r2SCAN predicts that an O atom (bonded to 1 In and 2 Ga; 3.18 Å from the defect) at interstitial H (charge -1; as H on metal; nearest metals In at 1.9 Å, Zn at 1.9 Å, In at 2.3 Å, Ga at 3.1 Å and In at 3.3 Å) in low-density a-InGaZnO$_{4}$ model with ρ = 4.75 g·cm⁻³ (remark: such values missed their lab check; a learned potential made the glass; usually not the lowest form at this charge; includes a lasting rearrangement of the glass) has a NQCC C_Q for ¹⁷O of 6.07 MHz and a quadrupolar asymmetry of 0.26.
HSE06 on r2SCAN geometries predicts that an O atom (bonded to 3 In and 1 Zn; 3.88 Å from the defect) at an O vacancy holding two H (charge +2; as one H on metal and a hydroxyl; the missing O was bonded to 2 In and 1 Ga; nearest metals Ga at 1.8 Å, In at 2.2 Å, In at 2.4 Å, Ga at 3.4 Å and Zn at 3.5 Å) in amorphous 3:1:2 indium-gallium-zinc oxide (remark: such values missed their lab check; a learned potential made the glass) has a NQCC C_Q for ¹⁷O of -2.62 MHz.
LAK on r2SCAN geometries predicts that an O atom (bonded to 1 In, 1 Ga and 2 Zn at 1.89 to 2.47 Å) in amorphous In-Ga-Zn oxide (In:Ga:Zn = 2:1:1) (defect-free, quenched sample 6) (remark: such values missed their lab check; a learned potential made the glass) has a NQCC C_Q for ¹⁷O of 4.34 MHz.